DFT results

formula	symmetry	case	functional	remark	result
AlN (aluminum nitride)	-	As atom occupying a N lattice site, charge +2, spin 1, about Cs symmetry, nucleus: Al with 3 N at 1.83 to 1.85 Å and 1 As at 2.37 Å, 2.37 Å from the atom with the most spin, mean of 2 alike	PBEsol on HSE06 geometries	the isotropic part lacks core polarization	isotropic hyperfine parameter a for ²⁷Al -2.51 MHz; ²⁷Al anisotropic hyperfine constant b (A∥ = a + 2b) 4.51 MHz
monoclinic ZrO2	P21/c	Cl on O's site next to a vacancy of O, charge -2, spin 1/2, on the O site with 4 Zr at a mean 2.21 Å and the O site with 3 Zr at a mean 2.09 Å, about C1 symmetry, nucleus: Zr with 7 O at 2.05 to 2.40 Å, 5.65 Å from the atom with the most spin	DFT-HSE06	hardly checked against measurements for such a metal; the orbital term is left out, and may be large; the isotropic part lacks core polarization	b(⁹¹Zr) (axial hf coupling, A∥ = a + 2b) 0.70 MHz